With PBE+D3(BJ), we obtain for Bi5SbSe6 [P3m1] a V/N of 29 Å³/atom.
Calculations on Zr2HfO6 [I4/mmm] (under 1.5 GPa pressure) with PET-OMat-S (machine-learned potential) yield a V/N of 11 Å³/atom.
With GW (G0W0@PBE), we obtain for Al3BP4 [P-43m] a calculated smallest valence-to-conduction band gap at the same k-point of 1.908 eV.
Calculations on ordered Cd0.5Zn0.5Te [Pmn21] (+2% biaxial strain in (001), no Poisson relaxation) with PBE+D3 yield a calculated bandgap energy of 1.0 eV.
With PBEsol, we obtain for ZrMoN2 [P-3m1] a N(E) within ~0.2 eV of EF of 0.312 states/eV per atom.
As measured, CS2 (Cmce) has a density of 1.554 g/cm³. With PBEsol, we obtain for CS2 [Ima2] a ρ of 2.216 g/cc, a mean nearest-neighbour distance of 1.833 Å, a lattice parameter a of 10.09 Å, a b-axis lattice constant of 8.917 Å, a c of 5.072 Å and a mean bond length between the S site and its 2 nearest neighbours of 1.845 Å.
With revPBE, we obtain for Sc2AlN3 [C2/m] (remark: doubtful: it includes the strain energy of another functional's geometry) a formation energy from the elements of -1.7 eV atom⁻¹.
Calculations on dolomite-type BaB2TiO6 [R-3] (+3% uniaxial strain along [0001], other dimensions held) with r²SCAN0 yield a calculated smallest valence-to-conduction band gap at the same k-point of 5.403 eV.
With PBEsol, we obtain for PtAgCu4 [Pm] (biaxial ε∥ = -0.5%, (001) plane) a N(E) within ~0.2 eV of EF of 0.291 states/eV per atom, an E_strain of 0.795 meV per atom and a mean in-plane stress σ∥ (positive = tensile) of -1.669 GPa.
Calculations on half-Heusler NiTiSb with LDA yield a N(E) within ~0.2 eV of EF of 1.037 states/eV per atom and an average vF of 2.565 10⁵ m/s.
Calculations on ordered Mg0.5Zn0.5Si0.5Ge0.5O3 [R3] (under uniaxial strain of -0.5% in the [0001] direction) with PET-OMat-S (machine-learned potential) yield a V/N of 10 Å³/atom.
Calculations on TiGeSiO6 [P2] (-3% biaxial strain in (001), no Poisson relaxation) with MACE-MPA-0 (machine-learned potential) yield an E_strain of 20.88 meV per atom and a mean in-plane stress σ∥ (positive = tensile) of -6.831 GPa.
Calculations on Cs2Mg2SbBi [P4mm] with r²SCAN+SOC yield a calculated smallest valence-to-conduction band gap at the same k-point of 0.737 eV.
Calculations on Fe2AgCo [Cmmm] (in the Fe2RhCo lattice) with PBE yield a N(E) within ~0.2 eV of EF of 0.702 states/eV per atom, a spin polarization near the Fermi level of -56.03 % and a maximum spin magnetic moment on a single atom of 2.680 μ_B.
With LDA, we obtain for VMnZn6 [P4/mmm] a magnetic moment per atom of 0.2 μB per atom.
Calculations on ordered Si0.5Ge0.5 [Pmma] (biaxial ε∥ = +3%, (010) plane) with AM05 yield an E_strain of 20.18 meV per atom and a mean in-plane stress σ∥ (positive = tensile) of 4.896 GPa.